Simulation summary

HSE06 gives PoSeS (space group P21/m) a computed lowest direct bandgap of 1.07 eV, a computed SOC-corrected band gap of 0.28 eV and a computed minimum direct band gap with spin-orbit coupling of 0.37 eV.
HSE06 gives LiTlSeO4 (space group P63) a computed lowest direct bandgap of 5.49 eV, a computed SOC-corrected band gap of 5.22 eV and a computed minimum direct band gap with spin-orbit coupling of 5.32 eV.
HSE06 gives BSe (boron monoselenide) (space group Fmm2) a computed lowest direct bandgap of 3.97 eV and a computed SOC-corrected band gap of 2.68 eV.
HSE06 predicts that rubidium silver chromium oxide (Rb3AgCr2O8) (space group P-3m1) has a computed lowest direct bandgap of 3.94 eV and a computed SOC-corrected band gap of 3.84 eV.
r²SCAN predicts that CdCrO4 (cadmium(II) chromate) (space group C2/m) has a computed lowest direct bandgap of 2.74 eV.
HSE06 gives magnesium vanadium oxide (MgV3O8) (space group P21/c) a computed lowest direct bandgap of 2.94 eV.
HSE06 gives potassium copper palladium fluoride (K3CuPd2F9) (space group C2/m) a computed lowest direct bandgap of 3.10 eV.
r²SCAN gives intermetallic MgNbIrZn (space group F-43m) a computed lowest direct bandgap of 0.77 eV and a computed SOC-corrected band gap of 0.16 eV.
HSE06 predicts that C12H26N2O10 (space group P-1) has a computed lowest direct bandgap of 6.50 eV and a computed SOC-corrected band gap of 6.50 eV.
HSE06 predicts that Na3Cr3NbS8 (space group R-3m) has a computed lowest direct bandgap of 1.26 eV.
HSE06 predicts that Y2AgP2O (space group C2/m) has a computed lowest direct bandgap of 0.43 eV, a computed SOC-corrected band gap of 0.34 eV and a computed minimum direct band gap with spin-orbit coupling of 0.43 eV.
HSE06 predicts that ZnTe6O13 (space group R-3) has a computed lowest direct bandgap of 4.33 eV, a computed SOC-corrected band gap of 4.20 eV and a computed minimum direct band gap with spin-orbit coupling of 4.23 eV.
HSE06 gives CsCrGe2Br8 (space group P-3) a computed lowest direct bandgap of 2.53 eV.
HSE06 gives Na2AgPbF8 (space group Cmmm) a computed lowest direct bandgap of 3.05 eV and a computed SOC-corrected band gap of 3.00 eV.
r²SCAN+rVV10 predicts that C7H6BrNO (space group P212121) has a computed lowest direct bandgap of 3.24 eV.
HSE06 predicts that potassium magnesium bromide (K2Mg3Br8) (space group C2/m) has a computed lowest direct bandgap of 5.33 eV and a computed SOC-corrected band gap of 5.18 eV.